Simulation summary

formula, space group, case, method, hole effective mass (harmonic mean over directions) [m0]
SnTeS4, No. 31, "2D sheet, 3-layer stack", DFT-LDA, 0.549